[AM05] Mg3CdO4 (Pm-3m), -1% biaxial strain in the (111) plane: electron band mass = 0.26 m₀
[LDA] AlGaInP₃ (C222, orthorhombic): electron band mass = 0.19 m₀
[SCAN] HfZrO4 (P-4m2), +1% uniaxial strain along [110]: electron band mass = 0.89 m₀
[LAK] Sr2HfTiO6 (I4/m), -1.5% biaxial strain in the (001) plane (remark: doubtful): electron band mass = 0.90 m₀
[r²SCAN] TaBiBa₂O₆ (Pmm2, orthorhombic), fixed Pb₂BiTaO₆ cell: electron band mass = 1.00 m₀
[r²SCAN] GeCSi₂O₈ (P3, trigonal), under 5 GPa: electron band mass = 0.72 m₀
[GGA-PBE] AgCu3O2 (Cmce), +1% biaxial strain in the (001) plane: electron band mass = 1.59 m₀
[GGA-PBE] Sr2ZrTiO6 (Pmm2): electron band mass = 0.80 m₀
[GGA-PBE] ordered Hf₀.₅Zr₀.₅GeO₄ (I4̄, tetragonal), under biaxial strain of +3% in the (100) plane: electron band mass = 0.75 m₀
[GGA-PBEsol] Sn3Ge3N8 (Imm2): electron band mass = 0.13 m₀
[GGA-PBEsol] Hf₂PbBaO₆ (P4/mmm, tetragonal), under biaxial strain of +0.8% in the (001) plane: electron band mass = 0.43 m₀
[GGA-PBEsol] InSc3AlN5 (Cm): electron band mass = 0.50 m₀
[r²SCAN] InSc₂N₃ (P3̄m1, trigonal), under biaxial strain of -2% in the (101̄0) plane (remark: doubtful): electron band mass = 0.55 m₀
[GGA-PBE] ordered Ba₀.₅Sr₀.₅TiO₃ (Imm2, orthorhombic), under biaxial strain of +3.6% in the (010) plane: electron band mass = 0.99 m₀
[SCAN] Zr₃La₄O₁₂ (R3̄, rhombohedral), (0001) biaxial strain, ε∥ = +1%, ε⊥ = 0: electron band mass = 1.72 m₀
[LDA] CsCl-type caesium hydride, shear strain of +2.25% between the [110] and [001] directions (remark: doubtful: the result may have an error that comes from the set-up or the analysis): electron band mass = 0.34 m₀